An ordered alloy with B on 1 of 6 Al sites in AlN (space group P63mc) (wurtzite structure, neutral Al5BN6 cell of symmetry P31m, in tension along [0001], other stresses relaxed) was studied in r2SCAN, where its bond distance r_B–N (bond with the largest elongation, ε_tensile = 0%) equals 1.598 Å, its bond distance r_B–N (bond with the largest elongation, ε_tensile = 1%) equals 1.613 Å, its bond distance r_B–N (bond with the largest elongation, ε_tensile = 2.5%) equals 1.640 Å, its bond distance r_B–N (bond with the largest elongation, ε_tensile = 5%) equals 1.696 Å, its bond distance r_B–N (bond with the largest elongation, ε_tensile = 6.2%) equals 1.746 Å and its bond distance r_B–N (bond with the largest elongation, ε_tensile = 7.5%) equals 1.805 Å.
BN (space group F-43m) (under uniaxial tension along [100], all other stress components relaxed) was studied in r2SCAN, where its bond distance r_B–N (bond with the largest elongation, ε_tensile = 0%) equals 1.563 Å, its bond distance r_B–N (bond with the largest elongation, ε_tensile = 1%) equals 1.567 Å, its bond distance r_B–N (bond with the largest elongation, ε_tensile = 2.5%) equals 1.572 Å, its bond distance r_B–N (bond with the largest elongation, ε_tensile = 5%) equals 1.582 Å, its bond distance r_B–N (bond with the largest elongation, ε_tensile = 7.5%) equals 1.594 Å and its bond distance r_B–N (bond with the largest elongation, ε_tensile = 10%) equals 1.606 Å.